Simulation summary

Q: What does r2SCAN with semicore states give for an O atom (bonded to 2 Ga and 1 Zn at 1.82 to 1.98 Å) in In-Ga-Zn oxide (amorphous, 1:3:6 metal atomic ratio) (quenched sample no. 8, free of defects) (remark: such values missed their lab check; a learned potential made the glass)?
A: The nuclear quadrupole coupling constant C_Q of ¹⁷O is 5.55 MHz.

Task: estimate the ωB97M(2) with measured sublimation enthalpies and rev-vdW-DF2's formation energy of the solid result for the reaction CoCp2(g) + 2 SiH3CH3(g) → CoSi2(s) + 6 C2H2(g) + 5 H2(g) (remark: the same calculation in ωB97M-V missed its lab check).
Answer: enthalpy change of the reaction at 298 K 12.20 eV

Task: estimate the binary-encounter-Bethe (BEB) theory on G0W0 levels//ωB97X-D3(BJ) result for gaseous SiMe3Et (name: ethyltrimethylsilane) (remark: this method missed its lab check).
Answer: σ_max (total electron-impact ionization) 19.4 Å²

Q: What does transition-state theory on rev-vdW-DF2//r2SCAN+rVV10 give for the reaction O-AlMeCl* + O3 → O-AlCl(CH2-OOOH)* (oxidant's insertion; following O-H* + AlMe2Cl → O-AlMeCl* + CH4; the grafted Al is bonded to one O and one OH of the surface) on α-cristobalite SiO₂(101) terminated by 4.9 non-geminal single silanol groups per nm² (surface supercell of 1.63 nm²) (remark: not checked against measurements; one determinant describes ozone poorly; the saddle may be that of another motion)?
A: The log10 of the surface reaction rate constant in s⁻¹, starting from the adsorbed state, at 300 °C is 6.1 and the log10 of the surface reaction rate constant in s⁻¹, starting from the adsorbed state, at 400 °C is 7.0.

Task: estimate the r2SCAN result for a Be substitutional on B neighboring a H interstitial defect in hexagonal BN (at the measured lattice, charge 0, Cs symmetry, local vibrational mode: the only one, mainly a stretch of N-H).
Answer: ν_harm 3301 1/cm, harmonic vibrational frequency of the deuterated defect (H → D) 2409 1/cm and harmonic frequency ω with nitrogen-15 substituted for one nitrogen-14 atom at a distance of 1.03 Å from the defect's hydrogen 3294 1/cm

Q: What does r2SCAN with a full core hole give for an O atom (neighbours Zn at 1.96 Å (which has 4 O), Zn at 1.97 Å (4 O), Zn at 2.02 Å (5 O), In at 2.14 Å (6 O)) in indium zinc oxide (amorphous, 1 In per 5 Zn) (non-defective cell, melt-quench realization 5, spectrum broadened by 1 eV, photon energies calibrated using the experimental ZnO peak) (remark: not checked against measurements; a learned potential made the glass)?
A: The absolute height of the 1st of 3 peaks in the oxygen K-edge absorption spectrum is 0.96 Mb, the maximum cross-section σ_max of O K-edge absorption peak 2 of 3 is 1.03 Mb and the σ_peak (O K-edge XAS, peak 3 of 3) is 0.43 Mb.

Q: What does LAK on r2SCAN geometries give for an O atom (bonded to 1 In, 1 Ga and 2 Zn; to 1 Ga and 2 Zn without the defect; 2.96 Å from the defect) at an O vacancy with one H 2.2 Å away (charge -1; as H on metal; the missing O was bonded to 1 In and 3 Zn; the metals nearest to the vacant site are Zn at 1.5 Å, In at 1.9 Å, Zn at 2.4 Å, Zn at 2.5 Å and Zn at 3.7 Å) in amorphous In-Ga-Zn oxide (In:Ga:Zn = 2:1:2) (remark: such values missed their lab check; a learned potential made the glass; metals trap two of the electrons, and in HSE06 such forms are almost never as stable as charge +1)?
A: The nuclear quadrupole coupling constant C_Q of ¹⁷O is -2.03 MHz.

Q: What does r2SCAN+rVV10 give for F-covered Ag(100) at a coverage of 12.0 F atoms/nm², starting from the clean surface (cell area 1.33 nm²) (remark: a rebuilt layer, which a real surface needn't reach; this method missed its lab check on level shifts)?
A: The vacuum level relative to the Fermi level is 5.88 eV and the change in surface work function compared with the surface before modification is 1.61 eV.

Task: estimate the r2SCAN+rVV10 result for the band of the C-Si stretch of SiH3 bonded to C (mixed with the skeletal bend at C bonded to four Si; one mode per cell) at the reacting site after the step SiH4(g) → SiH3* + H* (at the two atoms of one dimer (bare Si and bare C)) on bare silicon (001) surface with a 2×1 reconstruction (simulation cell of 2.4 nm²) (remark: the structure has an imaginary mode, so may not be a minimum; the product may have lower forms).
Answer: average length of the stretching bonds 1.900 Å, Cartesian interatomic force constant along the bond 11.5 eV/Å² and contrib. of named motion to band 38 %

Q: What does HISS give for an O vacancy with 2 Al substituting for 2 neighboring Hf near the a-HfO₂/a-In₂O₃ interface (at a depth of 2.0 Å in amorphous HfO₂ from interface 1) (remark: one site in one model; a metastable level in HSE06; the defect moves or rebonds away from this site; includes a wider rearrangement of the stack; involves a charge at which the stack's own anions bond to each other; the same calculation in HSE06 missed its lab check)?
A: The trap energy ET − EV for the +2/+1 transition, with respect to the a-In₂O₃ valence band is 2.26 eV.

Q: What does LDA give for polar orthorhombic ZrO₂ (space group 29) with a cation-site Ce fraction of 12.5% ((001) film, +2% biaxial strain, Zr₂₈Ce₄O₆₄ SQS cell, homogeneous polarization switching with polar and spacer layers interchanged) (remark: not checked against measurements)?
A: The switching barrier Eb is 22.5 meV per formula unit, the ΔE between final and initial polarization states, E_final − E_initial, with dopants kept on their original sites is 3.9 meV per formula unit and the spontaneous polarization Ps (half the switched charge along c) is 44.4 μC/cm².

Task: estimate the r2SCAN result for an O atom (bonded to 2 In and 1 Ga; 3.62 Å from the defect) at an O vacancy holding one H (charge -1; as H on metal; the missing O was bonded to 2 In and 2 Zn; nearest metals In at 1.7 Å, In at 2.1 Å, Zn at 2.3 Å, Zn at 2.3 Å and In at 3.2 Å) in amorphous In-Ga-Zn oxide (In:Ga:Zn = 4:2:3) (remark: not checked against measurements; a learned potential made the glass; metals trap two of the electrons, and in HSE06 such forms are almost never as stable as charge +1; without the cell's charged background, about 0.2 eV higher per unit of positive charge; with the core hole its sign may differ).
Answer: initial-state O 1s core-level shift (CLS) from the mean O binding energy in the defect-free film -0.25 eV and O 1s BE shift (initial state only, same atom, defective minus pristine) 0.14 eV

Task: estimate the r2SCAN+rVV10 result for single Sr atom on freestanding monolayer 1H-MoSe₂ with one Mo and its six coordinating Se atoms removed (at the energy maximum along the penetration reaction coordinate).
Answer: distance from the sheet's mid-plane 0.00 Å, net Bader charge of Sr 1.41 e, Hirshfeld spin moment of Sr 0.00 μ_B, total spin moment of the cell 0.0 μ_B, minimum Sr–Mo separation 3.31 Å and structural deformation energy of the sheet 0.79 eV

Q: What does LAK on r2SCAN geometries give for a Ga atom (bonded to 4 O; 3.34 Å from the defect) at interstitial H (charge -1; as H on metal; nearest metals Ga at 1.7 Å, Zn at 1.9 Å, Zn at 2.6 Å, Ga at 3.1 Å and Ga at 3.3 Å) in In-Ga-Zn oxide (amorphous, 1:4:1 metal atomic ratio) (remark: such values missed their lab check; a learned potential made the glass; usually not the lowest form at this charge)?
A: The ⁷¹Ga quadrupolar coupling constant C_Q is 10.4 MHz.

Q: What does binary-encounter-Bethe (BEB) theory on G0W0 levels//ωB97X-D3(BJ) give for gaseous GeMe3(CH2Ph) (name: (benzyl)trimethylgermane) (remark: this method missed its lab check)?
A: The σ_max (total electron-impact ionization) is 30.8 Å².

Q: What does r2SCAN with HSE06 band edges give for a F interstitial defect in rhombohedral AlLaO₃ (No. 167) (chemical potentials referenced to the elemental phases) (remark: a lower state may be missing; not checked against measurements)?
A: The midgap formation energy is 0.84 eV and the preferred defect charge q with the electron chemical potential at mid-gap is -1 e.

Q: What does r2SCAN with half a core hole give for an O atom (neighbours Ga at 1.94 Å (which has 4 O), Zn at 2.05 Å (4 O), Zn at 2.09 Å (5 O), Zn at 2.10 Å (5 O)) in gallium zinc oxide (amorphous, 1 Ga per 1 Zn) (non-defective cell, melt-quench realization 1, spectrum broadened by 1 eV, photon energies calibrated using the experimental ZnO peak) (remark: not checked against measurements; a learned potential made the glass)?
A: The absolute height of the 1st of 4 peaks in the oxygen K-edge absorption spectrum is 1.06 Mb, the maximum cross-section σ_max of O K-edge absorption peak 2 of 4 is 0.97 Mb, the σ_peak (O K-edge XAS, peak 3 of 4) is 0.75 Mb and the σ_peak (O K-edge, peak 4 of 4) is 0.62 Mb.

Task: estimate the HSE06 result for an In-vacancy complex in Ge (at the measured lattice, charge 0, spin 1/2, about C2h symmetry, nucleus: Ge with 4 Ge at 2.45 to 2.48 Å, 4.16 Å from the atom with the most spin, mean of 2 alike) (remark: probably depends on the cell's size; sensitive to the k-mesh).
Answer: Voronoi atomic spin population ρ 0.017 electrons, s-orbital spin population in the atom's PAW sphere 0.003 electrons and p-projected spin magnetization within the atom's PAW sphere 0.007 electrons

Q: What does rev-vdW-DF2 give for cyclo[CH₂CHCHCH₂CHCHCHCH]* dissociating to cyclo[CCH₂CHCHCHCHCH₂CH]* + H* on the θ-phase CuAl₂(101) surface with Al/Cu termination?
A: The carbon-hydrogen distance in the activated complex (bond being broken) is 1.67 Å, the TS imaginary mode frequency with a frozen slab (absolute value) is 1178 1/cm, the net Bader charge of the adsorbate at the transition state is -2.09 e and the change in forward activation energy on including zero-point energy is -0.20 eV.

Q: What does r2SCAN+rVV10 give for the band of the wag of CH2 bonded to C and Si (mixed with the rock of CH3 bonded to C; twist of CH2 bonded to C and Si; 2 modes per cell) at the reacting site after the step O-H* + Si(nPr)Cl3 → O-Si(nPr)Cl2* + HCl on hydroxyl-terminated α-Al₂O₃(0001) (15.3 μ-OH/nm²) (simulation cell of 1.4 nm²) (remark: the product may have lower forms)?
A: The contrib. of named motion to band is 41 %.

Task: estimate the HSE06 result for a Cl substitutional on O neighboring a H interstitial defect in monoclinic ZrO₂ (charge +1, spin 1/2, on the O site with 3 Zr at a mean 2.09 Å, about C1 symmetry, nucleus: Zr with 7 O at 2.05 to 2.29 Å, 3.17 Å from the atom with the most spin) (remark: hardly checked against measurements for such a metal; this charge is never the stable one; much of the isotropic part may be the PAW potential's error; the isotropic part is numerically unsure by about 3 MHz; the orbital term is left out, and may be large; the isotropic part lacks core polarization).
Answer: ⁹¹Zr principal hyperfine coupling constant of smallest magnitude 13.2 MHz, A(⁹¹Zr) principal value (middle in magnitude) 24.7 MHz and A(⁹¹Zr) principal value (largest in magnitude) 30.8 MHz

Task: estimate the PBEsol on rescaled r2SCAN geometries result for (100) cleavage through a layer of substitutional Bi on Mo sites in Mo (No. 229) (2.52 Bi atoms/nm² (1 per 4 primitive surface cells), charge-neutral supercell, cleaved between atomic layers 1.58 Å apart) (remark: not checked against measurements; may be of another magnetic state).
Answer: Griffith work of fracture after relaxation (both fracture surfaces together) 5.27 J m-2

Q: What does PBEsol give for F diffusion along the Σ13 (31-40)[0001] symmetric tilt grain boundary in hcp Ru (remark: the same calculation in r2SCAN missed its lab check)?
A: The energy change on segregation from the lowest-energy site in bulk Ru (negative if energetically favourable) is -1.94 eV.

Q: What does PBEsol on r2SCAN geometries give for a Pd interstitial defect in HfC (hafnium carbide) (No. 225) (remark: not checked against measurements; it pushes an atom of C off its site)?
A: The solution energy of Pd relative to bulk Pd is 6.78 eV.

Q: What does r2SCAN ΔSCF give for an O atom (of a hydroxyl; neighbours Zn at 2.03 Å (which has 4 O), In at 2.17 Å (6 O), In at 2.40 Å (6 O); H at 1.000 Å; 1.0 Å from the defect) at two interstitial H from a split H2 (charge 0; as one H on metal and a hydroxyl; the metals nearest to either H are Zn at 1.6 Å, Zn at 2.4 Å, In at 2.5 Å, Zn at 2.6 Å and In at 2.7 Å) in indium zinc oxide (amorphous, 2 In per 1 Zn) (remark: a learned potential made the glass)?
A: The ΔBE(O 1s) relative to the O mean in the defect-free film is 1.72 eV.

Q: What does r2SCAN give for an O atom (of a hydroxyl; neighbours Ga at 2.00 Å (which has 5 O), Zn at 2.04 Å (4 O), In at 2.35 Å (6 O); H at 0.974 Å; 0.97 Å from the defect) at interstitial H (charge +1; as a hydroxyl; nearest metals Ga at 2.4 Å, In at 2.5 Å, Zn at 2.6 Å, Zn at 2.7 Å and In at 3.2 Å) in amorphous In-Ga-Zn oxide (In:Ga:Zn = 2:1:3) (remark: such values missed their lab check; a learned potential made the glass; includes a lasting rearrangement of the glass)?
A: The nuclear quadrupole coupling constant C_Q of ¹⁷O is -5.55 MHz and the asymmetry parameter η of the electric field gradient tensor is 0.26.

Task: estimate the rev-vdW-DF2 result for an ordered monolayer of the thiol C11H24OS (R-SH → RS* + ½ H2, R = 11-hydroxyundecyl) on clean Rh(111) (remark: not checked against measurements; a small difference, which magnifies errors).
Answer: differential reaction energy per molecule from 4.02 to 4.60 molecules/nm² (negative = favorable) -2.4 eV and differential reaction energy per molecule from 4.60 to 5.36 molecules/nm² (negative = favorable) -1.7 eV

Q: What does PBEsol ΔSCF on r2SCAN+rVV10 geometries give for a surface Ta atom (bonded to H and 10 Ta; level with the adsorbate-free surface's top heavy atom; one of 2 alike) beside reacted SiH(NMe2)3 (split into C6H18N3Si (on Ta) and H (on Ta)) on bare Ta(110) (coverage 0.81 per nm²) (remark: its lab check passed, but had no case like this; other products may be lower)?
A: The Ta 4f7/2 core-level binding energy (CLBE, Fermi-level reference, aligned to one measured peak) is 22.02 eV and the tantalum 4f7/2 core-electron binding energy shift (ΔCEBE) from the same level in the substrate is 0.45 eV.

Q: What does DD-PBE0 on HSE06 geometries give for a Ge substitutional on Y neighboring interstitial O in cubic Y₂O₃ (charge 0, spin 1/2, on the Y site with 6 O at a mean 2.28 Å, about C1 symmetry, nucleus: O with 1 Ge at 1.81 Å and 3 Y at 2.33 to 2.44 Å, 4.92 Å from the atom with the most spin) (remark: this charge is never the stable one)?
A: The ¹⁷O isotropic hyperfine coupling constant is -4.04 MHz, the uniaxial hyperfine constant b of the oxygen-17 nucleus (A∥ = a + 2b) is -2.49 MHz, the electric quadrupole interaction constant eQV_zz/h of O-17 is -4.82 MHz and the Voronoi atomic spin population ρ is 0.013 electrons.

Task: estimate the HSE06 ΔSCF on r2SCAN geometries result for a Ga atom (with a share of the trapped electrons; neighbours O at 1.83, 1.89 and 1.95 Å; nearest metal Ga at 2.52 Å; 1.42 Å from the defect) at an O vacancy (charge 0; the missing O was bonded to 3 Ga; nearest metals Ga at 1.4 Å, Ga at 1.8 Å, Ga at 2.2 Å, Ga at 2.8 Å and Ga at 3.0 Å) in amorphous Ga₂O₃ (remark: not checked against measurements; a learned potential made the glass).
Answer: ΔBE(Ga 2p) relative to the Ga mean in the defect-free film -0.24 eV

Task: estimate the r2SCAN result for GaAlAs2 (P-4m2) with Si on 3.12% of the Ga sites (3.4×10²⁰ cm⁻³) (ordered alloy, periodic array of neutral dopants, at the undoped r2SCAN lattice, site symmetry -42m) (remark: not checked against measurements).
Answer: mean radius R1 of the first coordination shell of Si 2.408 Å, distance of Si from the ideal lattice position 0.00 Å and mean bond distance between the atom to be replaced and its first neighbours in the perfect host crystal 2.460 Å

Task: estimate the optB86b-vdW on r2SCAN geometries result for a Rh substitutional on W in W₂C (tungsten carbide) (No. 162) (remark: not checked against measurements).
Answer: solution energy of Rh relative to bulk Rh and bulk W 0.68 eV